| formula | case | theory | remark | unrelaxed removal energy of neutral I (all atoms fixed) [eV] |
|---|---|---|---|---|
| H-terminated Si(100)-(2×1) (initially one H per dimer atom) with 6.8 H atoms per nm² replaced by I | recoil ejection of I from the surface, kick along the outward normal to the I atom, which has 1 I-Si bond to the surface and is outermost, 1.18 nm² cell at 0 K | HSE06 on r²SCAN geometries | the same calculation in r2SCAN missed its lab check on differences between elements' cohesive energies | 2.71 |